Calculations on Ca3MgSO3 in Amm2 with MACE-MPA-0 (machine-learned potential) (remark: doubtful: the cell and its end members may not have kept one structure) yield a Ca3MgO4–Ca3MgS4 mixing energy (Cmmm endmembers as reference) of 126.1 meV per atom.